At the HSE06 hybrid DFT level, GaAl3P2As2 (space group Cmm2, no. 35) shows a calculated minimum direct band gap of 1.941 eV.
At the HSE06 hybrid DFT level, Cu2HgZrS2Te2 (space group C2, no. 5) shows a calculated minimum direct band gap of 1.136 eV.
According to r2SCANh, Al2Te2S3 (space group C2/m, no. 12) (cell parameters taken from Ga2Te2S3) has a calculated minimum direct band gap of 1.687 eV.
According to WC, Cu2In2Te3S (space group C2, no. 5) (remark: doubtful: the gap is so narrow that the bands may be crossed or inverted) has a calculated minimum direct band gap of 0.066 eV.
At the evGW0@r2SCAN level, Ag2HgSnS2Te2 (space group C2, no. 5) shows a calculated minimum direct band gap of 0.347 eV.
At the HSE06 hybrid DFT level, Mg2ZrTiO6 (space group R3) (+1% biaxial strain in the (11-20) plane) shows a calculated minimum direct band gap of 5.367 eV and an optical transition energy (median) of 9.168 eV.
According to HSE12s, C9H6FNO3S (space group P-1) has a calculated minimum direct band gap of 4.052 eV.
According to DD-PBE0, PN2F5 (space group Immm, no. 71) has a calculated minimum direct band gap of 14.08 eV.